## CaMgGe (1 1 0) surface in F-43m, cubic, film thickness 19.2 Å
GGA-PBE results
theoretical band gap: 0.64 eV

## Y2ScInN4 (1 1 0) surface in P4mm, tetragonal, film thickness 9.5 Å
SCAN results
electron affinity χ: 2.23 eV

## Ti4AgCu (1 1 0) surface in P4/mmm, tetragonal, film thickness 6.2 Å
GGA-PBEsol results
N(E) within ~0.2 eV of EF: 1.765 states/eV per atom

## rutile-type IrO2
revPBE results
N(E) within ~0.4 eV of EF: 0.496 states/eV per atom

## Co2HfSi2 (1 0 0) surface in I4/mmm, tetragonal, film thickness 5.5 Å
GGA-PBEsol results
average distance from each atom to its closest neighbor: 2.316 angstrom
distance between the top and bottom atomic planes of the slab: 4.017 angstrom
smallest interatomic separation: 2.163 angstrom

## K2Ag8Te3Se3 in Pmm2, orthorhombic
WC results
N(E) within ~0.4 eV of EF: 0.345 states/eV per atom

## Co3Ge2 in P-6m2, (11-20) surface, 7.7 Å film
GGA-PBEsol results
E_surf: 1.74 J m-2

## W2B in I4/mcm, tetragonal, V_{W}⁰, 24-atom supercell at -2% equibiaxial strain parallel to (001), B-rich growth conditions
WC results
remark: doubtful: it includes the strain energy of another functional's geometry
formation energy E_f: 2.38 eV